Computed values

Crystal & Symmetry & Theory & ΔE$_f$ [eV atom⁻¹] \\
\hline
SnAu$_2$BaS$_2$Se$_2$ & C2 & HSE06 hybrid DFT & -0.83 \\